Calculated properties

HSE predicts that Ra2ScNbO6 (I4/mmm, No. 139) has a calculated bandgap energy of 4.20 eV.

derived from G0W0 with the Wannier-Mott model (from r²SCAN) predicts that KNa2P (Fm-3m, No. 225) has a calculated absolute difference between the optical band gap and 3.1 eV of 0.82 eV.

r²SCAN predicts that strontiofluorite (SrF2) has a ρ of 4.30 g/cc, an energy relative to competing phases of -872 meV/atom and a cohesive energy of the solid of 5.42 eV atom⁻¹. Experiment gives it a density of 4.24 g/cm³ (293 K) and a cohesive energy of 5.28 eV per atom (heats of formation).

r²SCAN+rVV10 gives K3InBr4 (Pm-3m, No. 221) a ρ of 3.28 g/cc, an energy relative to competing phases of 15 meV/atom and a cohesive energy of the solid of 3.07 eV atom⁻¹.